TiSi [Pnma], free-standing 1.95 nm thick (100) film, 24 atomic layers, both faces Ti-terminated and cut 0.86 Å above the next Si layer
functional: PBEsol on rescaled r2SCAN geometries
density of states at the Fermi level: 0.384 states/(eV atom)

hexagonal ruthenium [P63/mmc, #194], Nb randomly substituted for Ru, concentration of 6.2 per 100 host sites
functional: DFT (PBEsol)
density of states at the Fermi level: 0.80 states/(eV atom)